Computed values

(001)-oriented Au₃Pd₂La₂ surface (space group C2/m), 20.1 Å slab by HSE06 → density of states within about 0.2 eV of the Fermi energy 0.346 states/eV per atom
BaScSn (space group P4/nmm), (100) surface, 7.4 Å film by r²SCAN+rVV10 → density of states within about 0.2 eV of the Fermi energy 1.322 states/eV per atom
(100)-oriented Ni₅CoRh₄ surface (space group C2/m), 6.4 Å slab by r2SCAN → density of states within about 0.2 eV of the Fermi energy 0.912 states/eV per atom, electron spin polarization in an energy window around EF -62.44 %, maximum spin magnetic moment on a single atom 2.221 Bohr magnetons
(100)-oriented NiSc₃C₄ surface (space group Immm), 5.1 Å slab by PBEsol → density of states within about 0.2 eV of the Fermi energy 0.698 states/eV per atom